| compound | space group | functional | result |
|---|---|---|---|
| As2 Cu1 Tm1 | P4/nmm | DFT (r2SCAN) | mean net atomic charge of Tm from Bader analysis 1.70 e; mean net atomic charge of Cu from Bader analysis 0.11 e; mean net atomic charge of As from Bader analysis -0.90 e |
| Fe1 H6 O12 P3 | R-3c | r2SCAN+U | mean net atomic charge of Fe from Bader analysis 2.08 e; mean net atomic charge of H from Bader analysis 0.64 e; mean net atomic charge of P from Bader analysis 3.89 e; mean net atomic charge of O from Bader analysis -1.46 e |
| Ba2 F2 O1 Se2 V2 | I4/mmm | DFT (r2SCAN) | mean net atomic charge of Ba from Bader analysis 1.58 e; mean net atomic charge of V from Bader analysis 1.30 e; mean net atomic charge of O from Bader analysis -1.43 e; mean net atomic charge of Se from Bader analysis -1.31 e; mean net atomic charge of F from Bader analysis -0.85 e |
| Cs2 Se5 | P2<sub>1</sub>2<sub>1</sub>2<sub>1</sub> | r2SCAN+rVV10 | mean net atomic charge of Cs from Bader analysis 0.79 e; mean net atomic charge of Se from Bader analysis -0.32 e |